DFT results

| Compound | Theory | Remark | Zero-frequency dielectric constant |
|---|---|---|---|
| non-crystalline As₀.₃₇Sb₀.₂₃S₀.₄ | r²SCAN | a learned potential made the glass | 16.9 |
| non-crystalline Sn₀.₃₇Zn₀.₃In₀.₁₉Mg₀.₁₄O₁.₄₇ | r²SCAN | a learned potential made the glass | 15.2 |
| non-crystalline Al₀.₃₁Ba₀.₂₅Si₀.₂₅B₀.₁₉O₁.₅ | r²SCAN | a learned potential made the glass | 7.87 |
| non-crystalline Ta₀.₅₇Ti₀.₄₃O₂.₂₉ | r²SCAN | a learned potential made the glass | 23.5 |